When an O atom (neighbours Ga at 1.86 Å (which has 4 O), In at 2.11 Å (5 O), In at 2.11 Å (6 O); 2.78 Å from the defect) at an O vacancy (charge +2; the missing O was bonded to 3 In and 1 Ga; nearest metals In at 2.4 Å, Ga at 2.5 Å, In at 2.5 Å, In at 2.6 Å and Ga at 3.3 Å) in In-Ga-O in the amorphous phase (In:Ga at. ratio 2:1) is calculated with LAK with a full core hole on r²SCAN geometries (remark: such values missed their lab check; a learned potential made the glass; includes a lasting rearrangement of the glass), the O K-edge XANES onset shift (same atom, with defect minus without) is -0.21 eV and the shift in the center of gravity of the O K-edge absorption relative to the same atom without the defect is 0.07 eV.

When the reaction O-H* + ZrBr4 → O-ZrBr3* + HBr (first ligand exchange) on OH-terminated α-cristobalite SiO2(101) with 4.9 OH nm⁻² as single silanols (computational cell spanning 1.63 nm^2) is calculated with transition-state theory on HSE06-D3(BJ)//r²SCAN+rVV10 with a ωB97M-V cluster correction (remark: r2SCAN+rVV10 missed its lab check on barriers), the log10 of the pseudo-first-order rate constant (s⁻¹) for reaction of a free site with the gas at 1 Torr and 300 °C is 3.8, the log10 of the pseudo-first-order rate constant (s⁻¹) for reaction of a free site with the gas at 1 Torr and 400 °C is 3.2, the log10 k for the surface reaction of the adsorbed reactant (k in s⁻¹, 100 °C) is 2.4, the log10 k for the surface reaction of the adsorbed reactant (k in s⁻¹, 200 °C) is 4.6, the log10 k for the surface reaction of the adsorbed reactant (k in s⁻¹, 300 °C) is 6.0 and the log10 k for the surface reaction of the adsorbed reactant (k in s⁻¹, 400 °C) is 7.0.

When a Ge–C defect pair (GeGa–CO) in beta-Ga2O3 (charge 0, spin 1/2, on the Ga site with 4 O at a mean 1.84 Å and the O site with 3 Ga at a mean 1.87 Å, about C1 symmetry, nucleus: O with 3 Ga at 1.85 to 1.94 Å, 2.96 Å from the atom with the most spin) is calculated with r²SCAN on HSE06 geometries, the e²qQ/h for ¹⁷O is 6.46 MHz and the spin density integrated over the atom's Voronoi cell is 0.033 electrons.

When interstitial O near the interface of SiO2 on the polar faces of 4H-SiC (4.9 Å into the 4H-SiC from interface 2, the C face, (000-1), of 4H-SiC against SiO2, bonded to 1 C + 2 Si at charge +2, bonded to 3 Si at charge -2) is calculated with r2SCAN (remark: one site in one model; shallow levels aren't counted), the trap charge state in equilibrium with EF at Ev of 4H-SiC is 0.00 e and the defect charge state with the Fermi level at the conduction band edge of 4H-SiC is -2 e.

We ran HSE06 on interstitial O near the interface of amorphous Al2O3 on amorphous InGaZnO4 (1.5 Å into the amorphous InGaZnO4 from interface 2, bonded to 1 In + 2 O at charge +2, bonded to 1 Al + 1 Ga + 1 In + 1 Zn at charge -2) (remark: one site in one model; a metastable level; this method missed its lab check) and found that its thermodynamic transition level ε(+1/0) relative to the valence band maximum of amorphous InGaZnO4 is 1.60 eV, its EC − Et (+1/0, a-InGaZnO4) is 1.02 eV, its thermodynamic transition level ε(+1/0) relative to the valence band maximum of amorphous Al2O3 is 1.49 eV and its EC − Et (+1/0, a-Al2O3) is 3.95 eV.

When N on Se's site in zinc-blende ZnSe (F-43m) (charge -1, no free-carrier scattering) is calculated with PBEsol (partly with r²SCAN force constants) + T-matrix and Boltzmann transport (remark: the same calculation in r2SCAN missed its lab check on dopants that give free carriers; the defect's scattering is probably a little low), the defect concentration for a 10% reduction in lattice thermal conductivity at 300 K is 4.4e+19 cm⁻³ and the defect concentration for a 50% reduction in lattice thermal conductivity at 300 K is 7.4e+20 cm⁻³.

When B on Si's site with added H near the interface of Si4O5N2 on Si(001) (3.5 Å into the Si from interface 1) is calculated with HSE06 (remark: one site in one model), the M_tot (spin) for charge state -1 is 1 μ_B and the largest Hirshfeld atomic magnetic moment, on Si, in charge state -1 is 0.30 μ_B.

We ran r2SCAN on a Fe atom occupying an Al lattice site (FeAl) in rhombohedral perovskite AlLaO3 (global-minimum configuration found for each charge state) (remark: not checked against measurements) and found that its acceptor ionization energy (0/−) is 3.15 eV.

When S migration by the interstitial mechanism in Ta (P42/mnm) (at the highest saddle for diffusion in three dimensions, S next to 7 Ta, host Ta displaced off the lattice sites) is calculated with r2SCAN, the partial charge on sulfur from Bader analysis is -1.56 e and the V_Bader(S) is 16.0 Å^3.

When the etch step HBr(g) → Br (on 1 Zr) + H (on 1 O), with the surface's Zr-F and Zr-F formed, and O-Zr and Zr-F parted (HBr splitting its H-Br bond, starting over Zr and O) on fluorinated monoclinic ZrO2(-111) (F: 18.0 nm⁻²) (lateral cell size: 1.33 nm²) is calculated with r²SCAN+rVV10 (remark: the saddle covers only a later part of the step; the surface is metastable, as it has a lower form), the scissile Br–H bond length in the transition structure is 1.68 Å and the transition-state imaginary frequency ν‡ (lower limit) is 632 cm^-1.

When an O atom (bonded to 2 In and 2 Ga; 2.99 Å from the defect) at an O vacancy holding one H (charge -1; as H on metal; the missing O was bonded to 2 Ga and 1 Zn; nearest metals Ga at 1.5 Å, Ga at 1.5 Å, Zn at 2.1 Å, Zn at 3.5 Å and Zn at 3.6 Å) in a-In–Ga–Zn–O with cation ratio In:Ga:Zn = 1:4:1 is calculated with LAK on r²SCAN geometries (remark: such values missed their lab check; a learned potential made the glass; metals trap two of the electrons, and in HSE06 such forms are almost never as stable as charge +1; the sign means little, as η is near 1), the ¹⁷O QCC (C_Q) is 4.11 MHz.

When a surface Al atom (bonded to F and 3 N; 1.7 Å below the adsorbate-free surface's top heavy atom; one of 2 alike) beside intact adsorbed MoO2Cl2 on AlN (0001) face with adsorbed fluorine (F/top-layer Al atomic ratio = 0.75) (areal coverage of 1.00 per square nanometer) is calculated with PBEsol ΔSCF on r²SCAN+rVV10 geometries (remark: its lab check passed, but had no case like this; the slab has an unscreened polarization field; the slab's own field lowers the top's lines by roughly 0.55 eV against the substrate's; its calibration, in a metal, may not carry over; a bond of the surface opens), the Al 2p3/2 BE (vs. E_vac of the adsorbate-free surface, one-point calibration to experiment) is 79.35 eV.

We ran DD-PBE0 on HSE06 geometries on an Ir atom occupying a Ga lattice site (IrGa) in GaN (charge +1, spin 1/2, about Cs symmetry, nucleus: N with 3 Ga at 1.94 to 1.99 Å and 1 Ir at 1.99 Å, 1.99 Å from the atom with the most spin, mean of 2 alike) and found that its ¹⁴N Fermi contact hyperfine constant is 15.7 MHz, its ¹⁴N anisotropic hyperfine constant b (A∥ = a + 2b) is 6.54 MHz, its CQ(¹⁴N) is 1.12 MHz and its spin density integrated over the atom's Voronoi cell is 0.120 electrons.

When the reaction Hf(NH2)Cp2* → HfCp2(NH)* + H* on Hf/N-terminated HfN(100) is calculated with harmonic transition-state theory on r²SCAN+rVV10//rev-vdW-DF2 (remark: the same calculation in rev-vdW-DF2 missed its lab check on barriers; an adsorbate's ring lies on the surface, and has nearly left its metal), the 300 °C reverse rate constant per site at unit coverages, log10(k/s⁻¹) is -2.6.

When SiHMe3 adsorbed on a free monolayer of WS2 (molecular adsorption, coverage 0.72 nm⁻²) is calculated with ωB97M-V//r²SCAN+rVV10 (remark: not checked against measurements), the adsorbate binding energy Eb (more negative = stronger binding) is -0.41 eV.

We ran DD-PBE0 on r²SCAN geometries on an extra Ca atom in borosilicate glass with four B to 15 Si (charge state +2, EF at midgap, averaged over the lowest-energy site of each cell) (remark: not checked against measurements; the glass is a bond-switching model) and found that its solution energy relative to a free Ca atom is -4.58 eV.

When a vacancy–Y defect pair (VO–YLa) in hexagonal La2O3 (charge -1, spin 1/2, on the O site with 6 La at a mean 2.73 Å, about C1 symmetry, nucleus: La with 7 O at 2.36 to 2.84 Å, with the most spin) is calculated with DD-PBE0 on HSE06 geometries (remark: this charge is never the stable one; the defect's images may have set the spin's place; the isotropic part lacks core polarization), the isotropic HFCC for lanthanum-139 is -8.64 MHz and the lanthanum-139 axial hyperfine parameter b (with A∥ = a + 2b) is 4.86 MHz.

When a surface O atom (bonded to H and Hf, and to Si of the adsorbate; donating an H bond to O; 0.2 Å above the adsorbate-free surface's top heavy atom) beside intact adsorbed SiI4 on (-111)-oriented monoclinic HfO2 after surface hydroxylation (2.3 × 10¹⁴ terminal and 2.3 × 10¹⁴ bridging OH groups/cm²) (areal coverage of 0.76 per square nanometer) is calculated with HSE06 ΔSCF on r²SCAN+rVV10 geometries (remark: its lab check passed, but had no case like this; partly dissociated, with a bond stretched by over 18%; at best metastable, as a reacted form is lower), the O 1s BE (vs. E_vac of the adsorbate-free surface, one-point calibration to experiment) is 537.74 eV and the ΔEB(O 1s) relative to the substrate line is 2.54 eV.

When an F atom (bonded to Si of the surface; one of 3 alike) of reacted ClF3 (split into Cl (on Si) and 3 × F (on Si)) on chlorine-passivated Si0.5Ge0.5(100)-2×1 surface (one Cl on each dimer atom) (areal coverage of 0.82 per square nanometer) is calculated with HSE06 ΔSCF on r²SCAN+rVV10 geometries (remark: not checked against measurements; one random arrangement of the alloy; other products may be lower), the F 1s binding energy shift with respect to the mean F bonded to Cl in the free ClF3 molecule (3 atoms) is -1.30 eV.

We ran detailed balance with unit sticking on r²SCAN+rVV10//rev-vdW-DF2 on SiHF3 adsorbed on Pt(111) (remark: the same calculation in rev-vdW-DF2 missed its lab check on binding energies; some starts fell apart, so it may be short-lived) and found that its log10(k_des/s⁻¹) at 200 °C is 12.0, its log10(k_des/s⁻¹) at 300 °C is 12.4 and its log10(k_des/s⁻¹) at 400 °C is 12.7.

We ran harmonic transition-state theory on RPBE//rev-vdW-DF2 on the reaction NiCl2* + H* → NiCl* + HCl* on Ni(111) (remark: the saddle is only one stage's, and another may be higher; DFT didn't follow the whole path) and found that its log₁₀(k1/s⁻¹), forward step, per site with θ = 1 for each adsorbed reactant, T = 200 °C is -1.3, its log₁₀(k1/s⁻¹), forward step, per site with θ = 1 for each adsorbed reactant, T = 300 °C is 1.8, its log₁₀(k1/s⁻¹), forward step, per site with θ = 1 for each adsorbed reactant, T = 400 °C is 3.9 and its 300 °C reverse rate constant per site at unit coverages, log10(k/s⁻¹) is 13.1.

We ran HSE06-D3(BJ)//r²SCAN+rVV10 on a neutral N atom on Ge's site in H-covered Ge(110) (1.36 nm² cell) (remark: r2SCAN+rVV10 missed its lab check) and found that its segregation energy from the sixth atomic layer to the third atomic layer, negative if favourable is -0.10 eV, its energy change on moving the atom from the sixth to the fourth layer is -0.04 eV and its segregation energy from layer 6 to the outermost layer, with the receiving site's H lost to the gas phase as ½ H2 (negative values favour segregation) is -1.84 eV.

We ran rev-vdW-DF2 on the reaction Al(C2H5)F2* → Al(C2H5)F* + F* on Al-terminated D023-ZrAl3(110) (remark: this method puts whole depositions too far uphill) and found that its reaction energy E_rxn, non-interacting separate adsorbates is 0.24 eV.

We ran transition-state theory on RPBE with PBEsol's prefactor on the Al monomer at an A step (square microfacet) on Pd(111) (remark: the same calculation in r2SCAN+rVV10 missed its lab check on barriers; the adatom is metastable, as it's lower once it enters or rearranges the surface; the slab's magnetism may be an artefact) and found that its k_terrace per path for hopping (T = 25 °C) is 1.3e+10 s⁻¹, its k_terrace per path for hopping (T = 100 °C) is 4.2e+10 s⁻¹ and its k_terrace per path for hopping (T = 250 °C) is 1.6e+11 s⁻¹.

When the aqueous-phase attack of the OH⁻ ion that cleaves the Si–N bond of Si(NH2)2(OH)-NHSiH3 (a cluster representing silicon nitride) (microsolvated by 2 extra waters, 1 mol/L etchant, associative route) is calculated with ωB97M-V/SMD//B3LYP-D4 (remark: this method missed its lab check; ωB97M-V's Si-N barriers are far below those from measured etch rates), the in vacuo electronic energy contribution to the free energy of activation at 25 °C is 53.1 kJ mol⁻¹, the contribution of implicit solvation to the free energy of activation at 25 °C is 6.1 kJ mol⁻¹, the ΔZPE term of the free-energy barrier ΔG‡ at 25 °C is -4.5 kJ mol⁻¹, the ΔH‡_thermal (25 °C, excl. ZPE) is -3.9 kJ mol⁻¹ and the contribution of the entropy of activation to ΔG‡ at 25 °C (−TΔS‡) is 10.1 kJ mol⁻¹.

We ran PBEsol ΔSCF on r²SCAN+rVV10 geometries on a Si atom (in a molecule with no bond to the surface; bonded to H and 3 N) of intact adsorbed SiH(NMe2)3 on hydroxylated α-Al2O3(0001) slab carrying 15.3 bridging OH groups per square nanometer of surface (areal coverage of 0.73 per square nanometer) (remark: not checked against measurements) and found that its Si 2p3/2 core-level shift with respect to Si with H and 3 N neighbors in free SiH(NMe2)3 is -0.81 eV.

We ran PBEsol on r²SCAN geometries on Ir diffusing interstitially in Ti3SiC2 (P63/mmc) (remark: not checked against measurements) and found that its Em in the (001) plane is 0.59 eV, its upper limit on the migration energy for diffusion in all three dimensions is 9.46 eV and its solution energy at the highest saddle point, relative to bulk Ir is 0.95 eV.

When a Zn atom (bonded to 4 O; 3.72 Å from the defect) at interstitial H (charge +1; as a hydroxyl; nearest metals Ga at 2.3 Å, Ga at 2.4 Å, Ga at 2.6 Å, Zn at 2.6 Å and Zn at 3.0 Å) in amorphous Ga-Zn oxide (Ga:Zn = 2:1) is calculated with LAK on r²SCAN geometries (remark: such values missed their lab check; a learned potential made the glass), the ⁶⁷Zn quadrupole coupling constant (C_Q) is 24.9 MHz.

We ran ωB97X-D3(BJ) on the transition state of the gas-phase silylation Ir(acac)(cod) + SiH2Cl2 → Ir(SiHCl2)(cod) + Hacac (singlet path, step 2 of 2; Hacac: acetylacetone (enol), acac: acetylacetonate, cod: 1,5-cyclooctadiene) and found that its imag. freq. (abs. value) is 86 cm^-1, its length of the extra iridium-hydrogen bond connecting the two reaction partners is 1.57 Å, its Mayer bond order of the additional Ir–H bond between the two reactants is 0.79 and its Σq_Hirshfeld (atoms of reactant 1) is 0.15 e.

When SiCl3N(C(CH3)(NCH(CH3)2))(CH(CH3)2) adsorbed on Ni/Si-terminated NiSi(010) (axes b < a < c) is calculated with rev-vdW-DF2 (remark: a lower, chelated state may have been missed), the change in zero-point vibrational energy (ZPVE) upon adsorption is -0.04 eV, the sum of net atomic Bader charges over the adsorbate is -1.28 e, the ΔΦ upon adsorption (1 adsorbate per 1.73 nm²) is -0.31 eV and the maximum harmonic vibrational wavenumber of the adsorbate is 3057 cm^-1.

When the reaction SiH3CH3* → SiH2CH3* + H* on Si-terminated tetragonal WSi2(112) precovered with 4.0 N(CH3)2 per nm² (1.24 nm² cell) is calculated with RPBE//rev-vdW-DF2 (remark: it binds differently on the clean surface), the ETS(covered) − ETS(clean), both relative to the gas phase is 1.22 eV.

When a vacancy–Sn defect pair (VIn–SnGa) in ZnGaInO4 (P2/m) (cation-ordered model, 6-fold O-coordinated In site, mean neighbour distance 2.19 Å, spin moment 1 μB at charge -1 and 0 μB at charge -2) is calculated with HSE06 (remark: the same atoms are lower as another defect; such barriers missed their lab check, and real ones can be far lower), the ΔEb for electron capture, q = -1 (classical, from potential energy curves along the configuration coordinate) is 0.07 eV.